DFT results

wz-AlN, (0001) film, +1% biaxial strain, single-domain by DFT-LDA (remark: not checked against measurements) → elastic constant C11 379 GPa, elastic constant C12 129 GPa, elastic constant C13 111 GPa, elastic constant C33 340 GPa, elastic constant C44 120 GPa
wurtzite-structure Al0.67Sc0.33N with 8.33% of its cation sites occupied by Ga, stress-free, Al28Sc16Ga4N48 SQS supercell, one configuration, monodomain by GGA-PBEsol (remark: not checked against measurements) → elastic constant C11 293 GPa, elastic constant C12 148 GPa, elastic constant C13 131 GPa, elastic constant C33 190 GPa, elastic constant C44 93 GPa
wurtzite-structure GaN with 8.33% of its cation sites occupied by La, (0001) film, biaxial strain ε = -1%, one Ga44La4N48 quasirandom cell, no domain walls by r2SCAN+rVV10 (remark: not checked against measurements) → elastic constant C11 317 GPa, elastic constant C12 145 GPa, elastic constant C13 110 GPa, elastic constant C33 351 GPa, elastic constant C44 77 GPa
polar o-ZrO2 with 3.12% of the cations replaced by Sr and 1.56% of the O sites left vacant as compensation, (111)-oriented film, ε = 0% (biaxial), one Zr31SrO63 special quasirandom structure, monodomain, x1 along the long cell axis, x3 along P referenced to fluorite by r2SCAN+rVV10 (remark: not checked against measurements) → elastic constant C11 359 GPa, elastic constant C22 362 GPa, elastic constant C33 358 GPa, elastic constant C23 119 GPa, elastic constant C13 109 GPa, elastic constant C12 140 GPa
HfO2 (Pca2₁), coherently strained (001) film, +2% biaxial, single ferroelectric domain, 1-axis long, 3-axis parallel to the fluorite-referenced polarization by r²SCAN (remark: not checked against measurements) → elastic constant C11 234 GPa, elastic constant C22 385 GPa, elastic constant C33 372 GPa, elastic constant C23 110 GPa, elastic constant C13 60 GPa, elastic constant C12 68 GPa
polar o-ZrO2 with 6.25% of the cations replaced by Gd and 1.56% of the O sites left vacant as compensation, (111)-oriented film, ε = +1% (biaxial), one Zr30Gd2O63 special quasirandom structure, monodomain, x1 along the long cell axis, x3 along P referenced to fluorite by r²SCAN (remark: not checked against measurements) → elastic constant C11 307 GPa, elastic constant C22 367 GPa, elastic constant C33 374 GPa, elastic constant C23 124 GPa, elastic constant C13 92 GPa, elastic constant C12 119 GPa
wurtzite Ga0.75Sc0.25N with O on 6.25% of the anion sites and compensating vacancies on 2.08% of the cation sites, stress-free, one quasi-random Ga35Sc12N45O3 cell, single domain by DFT-LDA (remark: not checked against measurements) → elastic constant C11 287 GPa, elastic constant C12 138 GPa, elastic constant C13 120 GPa, elastic constant C33 250 GPa, elastic constant C44 74 GPa
polar o-ZrO2 with 6.25% of the cations replaced by Ge, (001)-oriented film, ε = 0% (biaxial), one Zr30Ge2O64 special quasirandom structure, monodomain, x1 along the long cell axis, x3 along P referenced to fluorite by DFT-LDA (remark: not checked against measurements) → elastic constant C11 351 GPa, elastic constant C22 382 GPa, elastic constant C33 382 GPa, elastic constant C23 137 GPa, elastic constant C13 118 GPa, elastic constant C12 142 GPa
polar Pca2₁ ZrO2 with cation-site fractions of 6.25% Y and 6.25% Nb, unstressed, one Zr28Y2Nb2O64 special quasi-random structure, single-domain, long axis labelled 1, positive 3 along the polarization relative to the fluorite parent phase by HSE (remark: not checked against measurements) → elastic constant C11 325 GPa, elastic constant C22 391 GPa, elastic constant C33 385 GPa, elastic constant C23 126 GPa, elastic constant C13 93 GPa, elastic constant C12 123 GPa
wurtzite Al0.75Sc0.25N with Si on 6.25% of the cation sites and compensating vacancies on 2.08% of the cation sites, (0001) film at +2% biaxial strain, one quasi-random Al32Sc12Si3N48 cell, single domain by GGA-PBEsol (remark: not checked against measurements) → elastic constant C11 284 GPa, elastic constant C12 124 GPa, elastic constant C13 114 GPa, elastic constant C33 164 GPa, elastic constant C44 106 GPa
polar orthorhombic (Pca21) Hf0.5Zr0.5O2 with Er on 6.25% of the cation sites and compensating vacancies on 1.56% of the O sites, (111) film at +2% biaxial strain, one quasi-random Hf15Zr15Er2O63 cell, single domain, axis 1 the long one and 3 along the polarization as counted from fluorite by r²SCAN (remark: not checked against measurements) → elastic constant C11 270 GPa, elastic constant C22 364 GPa, elastic constant C33 367 GPa, elastic constant C23 110 GPa, elastic constant C13 71 GPa, elastic constant C12 95 GPa
wurtzite AlN with 16.7% B and 16.7% Lu on the cation sublattice, stress-free, Al32B8Lu8N48 SQS supercell, one configuration, monodomain by r2SCAN+rVV10 (remark: not checked against measurements) → elastic constant C11 306 GPa, elastic constant C12 136 GPa, elastic constant C13 117 GPa, elastic constant C33 272 GPa, elastic constant C44 102 GPa
polar orthorhombic (Pca21) HfO2 with uncompensated vacancies on 6.25% of the O sites, stress-free, Hf32O60 cell, single domain, axis 1 the long one and 3 along the polarization as counted from fluorite by HSE (remark: not checked against measurements) → elastic constant C11 373 GPa, elastic constant C22 392 GPa, elastic constant C33 355 GPa, elastic constant C23 118 GPa, elastic constant C13 101 GPa, elastic constant C12 139 GPa
wurtzite GaN with Mg on 25% of the cation sites and W on 8.33% of the cation sites, stress-free, one quasi-random Ga32Mg12W4N48 cell, single domain by r²SCAN (remark: not checked against measurements) → elastic constant C11 271 GPa, elastic constant C12 109 GPa, elastic constant C13 89 GPa, elastic constant C33 272 GPa, elastic constant C44 75 GPa
wurtzite Al0.75Sc0.25N alloyed with Zn at 8.33% of the metal sites and O at 8.33% of the non-metal sites, stress-free, Al32Sc12Zn4N44O4 SQS supercell, one configuration, monodomain by r2SCAN+rVV10 (remark: not checked against measurements) → elastic constant C11 313 GPa, elastic constant C12 146 GPa, elastic constant C13 127 GPa, elastic constant C33 234 GPa, elastic constant C44 97 GPa
w-Zn0.67Mg0.33O with 4.17% Zr and 4.17% compensating vacancies on the cation sublattice, stress-free, Zn28Mg16Zr2O48 SQS supercell, one configuration, monodomain by HSE (remark: not checked against measurements) → elastic constant C11 186 GPa, elastic constant C12 105 GPa, elastic constant C13 89 GPa, elastic constant C33 137 GPa, elastic constant C44 48 GPa
Al,Si-codoped polar orthorhombic (Pca2_1) Hf0.5Zr0.5O2 with Al on 12.5% and Si on 6.25% of the cation sites and compensating vacancies on 3.12% of the O sites, unstressed, one Hf13Zr13Al4Si2O62 special quasi-random structure, single-domain, long axis labelled 1, positive 3 along the polarization relative to the fluorite parent phase by HSE (remark: not checked against measurements; the polar phase is strongly distorted) → elastic constant C11 223 GPa, elastic constant C22 325 GPa, elastic constant C33 348 GPa, elastic constant C23 120 GPa, elastic constant C13 69 GPa, elastic constant C12 91 GPa
wurtzite-structure BeO with 33.3% of its cation sites occupied by Zn, stress-free, Be32Zn16O48 SQS supercell, one configuration, monodomain by r2SCAN+rVV10 (remark: not checked against measurements) → elastic constant C11 328 GPa, elastic constant C12 133 GPa, elastic constant C13 114 GPa, elastic constant C33 352 GPa, elastic constant C44 88 GPa
polar o-Hf0.5Zr0.5O2 with 9.38% of the cations replaced by Co and 4.69% of the O sites left vacant as compensation, unstressed, one Zr15Hf14Co3O61 special quasi-random structure, single-domain, long axis labelled 1, positive 3 along the polarization relative to the fluorite parent phase by r2SCAN+rVV10 (remark: not checked against measurements) → elastic constant C11 323 GPa, elastic constant C22 368 GPa, elastic constant C33 366 GPa, elastic constant C23 127 GPa, elastic constant C13 111 GPa, elastic constant C12 139 GPa
polar orthorhombic (Pca21) ZrO2 with Al on 6.25% of the cation sites and Ta on 6.25% of the cation sites, stress-free, one quasi-random Zr28Al2Ta2O64 cell, single domain, axis 1 the long one and 3 along the polarization as counted from fluorite by r²SCAN (remark: not checked against measurements) → elastic constant C11 280 GPa, elastic constant C22 374 GPa, elastic constant C33 378 GPa, elastic constant C23 124 GPa, elastic constant C13 76 GPa, elastic constant C12 104 GPa
wurtzite AlN:Mg,Hf (12.5 cation% Mg, 12.5 cation% Hf, dopants filling adjacent basal cation planes sequentially), relaxed lattice, Al36Mg6Hf6N48 simulation cell, single ferroelectric domain by r²SCAN (remark: not checked against measurements) → elastic constant C11 337 GPa, elastic constant C12 120 GPa, elastic constant C13 110 GPa, elastic constant C33 320 GPa, elastic constant C44 81 GPa
wurtzite AlN with Mg on 16.7% of the cation sites and Ti on 16.7% of the cation sites, (0001) film at +1% biaxial strain, one quasi-random Al32Mg8Ti8N48 cell, single domain by DFT-LDA (remark: not checked against measurements) → elastic constant C11 314 GPa, elastic constant C12 137 GPa, elastic constant C13 126 GPa, elastic constant C33 206 GPa, elastic constant C44 103 GPa
w-ZnO with 8.33% La and 4.17% compensating vacancies on the cation sublattice, stress-free, Zn42La4O48 SQS supercell, one configuration, monodomain by HSE (remark: not checked against measurements) → elastic constant C11 179 GPa, elastic constant C12 99 GPa, elastic constant C13 89 GPa, elastic constant C33 200 GPa, elastic constant C44 34 GPa
polar o-Hf0.5Zr0.5O2 with 3.12% of the cations replaced by Be and 1.56% of the O sites left vacant as compensation, (001)-oriented film, ε = 0% (biaxial), one Zr16Hf15BeO63 special quasirandom structure, monodomain, x1 along the long cell axis, x3 along P referenced to fluorite by r2SCAN+rVV10 (remark: not checked against measurements) → elastic constant C11 366 GPa, elastic constant C22 385 GPa, elastic constant C33 376 GPa, elastic constant C23 124 GPa, elastic constant C13 108 GPa, elastic constant C12 142 GPa